{"compound": "Al2InScO6", "space_group": "P-3m1, #164", "system": "at 6 GPa", "method": "DFT-PBEsol", "hole effective mass (harmonic mean over directions) [mₑ]": 1.545}
{"compound": "HfSn2SiO8", "space_group": "Cmm2, #35", "method": "DFT (LDA)", "hole effective mass (harmonic mean over directions) [mₑ]": 1.645}